According to DFT-HSE06, barium calcium iron oxide (BaCaFe2O6) in P4/mmm, #123 has a density of states within about 0.4 eV of the Fermi level of 0.092 states/eV per atom, a spin polarisation near the Fermi level of 97.93 % and a largest spin moment on one atom of 3.601 μB.
According to HSEsol, a Va_Mg^{0} center (4-fold site) in magnesium silicide (Mg3Si2) in P4/mbm, #127 (supercell of 40 atoms) has a density of states within about 0.4 eV of the Fermi level of 0.228 states/eV per atom.
At the OFR2 level, Sc4SeS3 in Pm-3m shows a density of states within about 0.4 eV of the Fermi level of 0.586 states/eV per atom.
At the DFT-PBEsol level, hafnium zirconium nitride (Hf4Zr3N7) in C2/m, #12 shows a density of states within about 0.4 eV of the Fermi level of 0.316 states/eV per atom.
According to DFT-PBEsol, a Rh_Cu^{0} center in intermetallic Rh4CuZn3 in I4/mmm, #139 (supercell of 32 atoms) has a density of states within about 0.4 eV of the Fermi level of 1.031 states/eV per atom.
At the DFT-PBEsol level, an Au_Cu center in intermetallic Y2Rh3Cu in R-3m, #166 (x_Au = 25%) shows a density of states within about 0.4 eV of the Fermi level of 0.747 states/eV per atom.
At the r2SCAN+D3(BJ)-ATM level, palladium copper arsenide (Pd4Cu3As) in I4/mmm, #139 shows a density of states within about 0.4 eV of the Fermi level of 0.395 states/eV per atom.
According to optB88-vdW, a neutral Zr interstitial in Zr2AuZn in I4/mmm (32-atom cell) has a density of states within about 0.4 eV of the Fermi level of 0.872 states/eV per atom.
At the DFT-PBEsol level, Ga in Cmcm shows a density of states within about 0.4 eV of the Fermi level of 0.353 states/eV per atom.
According to rVV10, a Te_Br center (site 1 of 3) in ZrIBr2 in Amm2, #38 (1 in every 16 substituted) has a density of states within about 0.4 eV of the Fermi level of 0.419 states/eV per atom.
According to r2SCAN+rVV10, a Va_Ni^{0} center (next to 4 Co, 4 Fe and 4 Ni) in intermetallic FeCo2PtNi4 in Pmmm, #47 (supercell of 32 atoms) has a density of states within about 0.4 eV of the Fermi level of 0.759 states/eV per atom, a spin polarisation near the Fermi level of -64.23 %, a net spin moment of the cell of 40.23 μB and a largest spin moment on one atom of 3.061 μB.
At the DFT-r2SCAN level, intermetallic Y2Ni3ZnGa4 in P-4m2, #115 shows a density of states within about 0.4 eV of the Fermi level of 0.591 states/eV per atom.
According to DFT-PBEsol, a S_Ni center (site 1 of 2) in calcium nickel oxide (CaNi4O8) in R-3m, #166 (1 in every 8 substituted) has a density of states within about 0.4 eV of the Fermi level of 0.472 states/eV per atom, a spin polarisation near the Fermi level of 31.13 %, a net spin moment of the cell of 5.698 μB and a largest spin moment on one atom of 1.510 μB.
At the r2SCAN+rVV10+SOC level, a Zr_Y center in α-Y (1 in every 36 substituted) shows a density of states within about 0.4 eV of the Fermi level of 1.581 states/eV per atom.
At the DFT-HSE06 level, a Sn_Cr center in AlB2-type CrB2 in P6/mmm, #191 (x_Sn = 25%) shows a density of states within about 0.4 eV of the Fermi level of 0.184 states/eV per atom, a spin polarisation near the Fermi level of -3.50 %, a net spin moment of the cell of 8.429 μB and a largest spin moment on one atom of 2.913 μB.
According to DFT-PBEsol, a Va_Fe^{0} center (site 1 of 2) in thallium iron sulfide (Tl2Fe3S4) in C2/m, #12 (supercell of 36 atoms) (remark: doubtful) has a density of states within about 0.4 eV of the Fermi level of 0.638 states/eV per atom, a spin polarisation near the Fermi level of -2.86 %, a net spin moment of the cell of 3.593 μB and a largest spin moment on one atom of 1.683 μB.